Computed values

Compound & Case & Theory & Remark & log10 of the net rate per site in s⁻¹ at 150 °C, ignoring competing reactions & log10 of the net rate per site in s⁻¹ at 250 °C, ignoring competing reactions & log10 of the net rate per site in s⁻¹ at 350 °C, ignoring competing reactions \\
\hline
amorphous SiO2 surface with an OH density of 4.1 nm⁻² & reaction [C6H5O3P]H* + HfCl4 → [C6H5O3P]HfCl3* + HCl at a full inhibitor layer of phenylphosphonic acid (bound by PhPO3H2 + OH* → PC6H6O3* + H2O; 3.4 per nm²), less one molecule per cell,, 1.45 nm² cell, gas at 10 Pa & transition-state theory on ωB97M-V//r²SCAN+rVV10 & not checked against measurements; from a constrained structure, not a true saddle; one patch of a glass that a learned potential made; the constraint may raise the top; the products lie above the transition state; the slab has a lower form; with estimated vibrations & 4.2 & 4.1 & 4.1 \\